DFT results

Within DFT-PBE, Cr (Im-3m) is found to have an average DOS within approximately ±0.2 eV of the Fermi level of 0.701 states/eV per atom, a mean magnitude of the group velocity on the Fermi surface of 5.163 10⁵ m/s, a VRH shear modulus G of 125.3 GPa, a VRH-averaged elastic modulus E of 323.8 GPa, a C$_{11}$ of 492.3 GPa and a C$_{12}$ of 142.3 GPa. As measured, it has a shear modulus of 115.4 GPa, a Young's modulus of 279 GPa (bcc), a C11 of 348.4 GPa (bcc, 300 K) and a C12 of 67 GPa (bcc).